crystal & space group & system & theory & remark & result \\
\hline
a-InGaO (In:Ga = 3:1) & - & O atom (of a hydroxyl; neighbours In at 2.15 Å (which has 6 O), In at 2.27 Å (5 O); H at 0.967 Å; 0.97 Å from the defect) at interstitial H (charge -1; as a hydroxyl; nearest metals In at 2.5 Å, In at 2.7 Å, In at 2.7 Å, In at 2.7 Å and In at 2.8 Å) & r2SCAN ΔSCF & a learned potential made the glass; it may ionize in a larger cell; metals trap two of the electrons, and in HSE06 such forms are almost never as stable as charge +1; without the cell's charged background, about 0.2 eV higher per unit of positive charge & O 1s core-level binding energy shift relative to the O average in the defect-free film 0.57 eV \\
a-InGaO (In:Ga = 2:1) & - & O atom (neighbours In at 2.08 Å (which has 5 O), In at 2.10 Å (6 O), In at 2.24 Å (6 O); 2.49 Å from the defect) at an O vacancy (charge 0; the missing O was bonded to 4 In; nearest metals In at 1.9 Å, In at 2.1 Å, In at 2.2 Å, In at 2.6 Å and In at 3.6 Å) & HSE06 ΔSCF on r2SCAN geometries & not checked against measurements; a learned potential made the glass; it may ionize in a larger cell & O 1s core-level binding energy shift relative to the O average in the defect-free film -0.28 eV \\
amorphous HfO$_{2}$ on an amorphous In$_{3}$GaZn$_{2}$O$_{8}$ substrate & - & O atom (bonded to 1 Ga at 1.90 Å, 1 Hf at 2.11 Å and 2 In at 2.22 to 2.29 Å; 2.4 Å from the defect's centre; 1.2 Å into the amorphous In3GaZn2O8 from the interface) at an O vacancy (charge 0; 1.6 Å into the amorphous In3GaZn2O8 from the interface) in a stack & PBEsol ΔSCF on HSE06 geometries & atoms' shifts narrowly missed their lab check; one small model of the interface & O 1s chemical shift from the average binding energy in the bulk-like region of the amorphous In$_{3}$GaZn$_{2}$O$_{8}$ in the absence of the defect 0.33 eV; initial-state O 1s CLS vs. the mean line of the defect-free a-In$_{3}$GaZn$_{2}$O$_{8}$ interior 0.48 eV; screening contribution to the O 1s binding-energy shift with respect to the average inside the a-In$_{3}$GaZn$_{2}$O$_{8}$ without the defect -0.15 eV \\
amorphous HfO$_{2}$ on an amorphous InGaZnO$_{4}$ substrate & - & O atom (bonded to 1 Ga at 1.86 Å and 2 Zn at 1.87 to 1.90 Å; 1.2 Å into the amorphous InGaZnO4 from the interface) in a stack & r2SCAN ΔSCF on HSE06 geometries & atoms' shifts narrowly missed their lab check; one small model of the interface & E$_{B}$ − ⟨E$_{B}$⟩ for O 1s (average taken inside the amorphous InGaZnO$_{4}$) -0.64 eV \\
amorphous InGaZnO$_{4}$ with a low mass density of 5.24 g cm⁻³ & - & O atom (neighbours Zn at 1.93 Å (which has 3 O), Zn at 1.94 Å (4 O), Zn at 2.01 Å (4 O), In at 2.26 Å (6 O); 3.41 Å from the defect) at an O vacancy holding one H (charge -1; as H on metal; the missing O was bonded to 2 Ga and 1 Zn; nearest metals Ga at 1.8 Å, Ga at 1.9 Å, Zn at 2.4 Å, Zn at 3.1 Å and Zn at 3.3 Å) & LAK ΔSCF on r2SCAN geometries & not checked against measurements; a learned potential made the glass; metals trap two of the electrons, and in HSE06 such forms are almost never as stable as charge +1; without the cell's charged background, about 0.2 eV higher per unit of positive charge & O 1s core-level binding energy shift relative to the O average in the defect-free film 0.19 eV \\
gallium arsenide & - & O–B defect pair ($\mathrm{O_{As}}$–$\mathrm{B_{Ga}}$), charge -1, atom: O with 1 B at 1.31 Å and 1 Ga at 1.97 Å, part of the defect & HSE06 ΔSCF on r2SCAN geometries & such values missed their lab check; one k-point can split like atoms by about 0.3 eV & O 1s core-level shift with respect to O_As in the +1 charge state -0.24 eV \\
SiO$_{2}$ on the basal planes of 4H-SiC & - & O atom (bonded to 2 Si at 1.60 to 1.64 Å with an angle of 143°; 3.0 Å from the defect's centre; 1.7 Å into the amorphous SiO2 from the interface at the C face (000-1) of 4H-SiC) at interstitial H (charge +1; at the interface at the C face (000-1) of 4H-SiC) in a stack & HSE06 ΔSCF & atoms' shifts narrowly missed their lab check; one small model of the interface & defect-induced shift in the O 1s binding energy of the same atom 0.84 eV \\
HZO & Pc, no. 7 & Ge replacing Hf, polar orthorhombic phase, Hf and Zr in alternate (001) planes, charge -2, atom: O with 2 Zr at 2.06 to 2.18 Å, 1 Hf at 2.07 Å and 1 Ge at 2.66 Å, 2.7 Å from the defect & PBEsol ΔSCF on r2SCAN geometries & such values missed their lab check & O 1s XPS chemical shift vs. the equivalent site in the defect-free crystal -0.93 eV; O 1s core-level binding energy shift relative to the average over O sites in the perfect crystal -0.70 eV \\